Simulation summary

With SevenNet-0 (machine-learned potential), we obtain for VMnZnAl₉ (P6̄m2) an elastic stiffness c44 of 9.09 GPa. With DFT-PBEsol, we obtain for PtNiSi (P6₃/mmc) a lattice constant a of 3.980 Å, a unit-cell parameter c of 5.421 Å, a ρ of 12.59 g/cm^3, an average nearest-neighbor distance of 2.421 Å, a minimum distance from Ni to its nearest neighbors of 2.298 Å and a first-shell Ni bond distance (max.) of 2.298 Å.